Calculated properties

Q: What does LAK on r2SCAN geometries give for a Zn atom (bonded to 4 O at 1.88 to 2.06 Å) in amorphous In-Ga-Zn-O (In:Ga:Zn = 1:1:2) (defect-free, melt-quenched sample 1) (remark: such values missed their lab check; a learned potential made the glass)?
A: The quadrupole coupling C_Q of ⁶⁷Zn is 23.9 MHz.